r2SCAN meta-GGA predicts that N5Zr6 in C2/m, #12 has a resistivity at 300 K of a square wire 8 nm wide in r2SCAN, with any correction for spin-orbit coupling of 53.8 μΩ cm, a Drude lifetime of the electrons at 300 K in r2SCAN, with any correction for spin-orbit coupling of 7.9 fs, a phonon-limited resistivity at 77 K by Ziman's formula in r2SCAN, with any correction for spin-orbit coupling of 3.61 μΩ cm, a plasma energy in r2SCAN, with any correction for spin-orbit coupling of 3.82 eV, a rise of the phonon-limited resistivity with temperature at 300 K of 0.439 % per K and a ratio of the highest to the lowest resistivity by direction in r2SCAN, with any correction for spin-orbit coupling of 1.42.